Calculated properties

Q: What does r2SCAN meta-GGA give for an extra Co atom in amorphous AlN (charge -1, mean over cells' lowest sites) (remark: this method missed its lab check; a learned potential made the glass)?
A: The distance from Co to its nearest atom is 2.03 Å.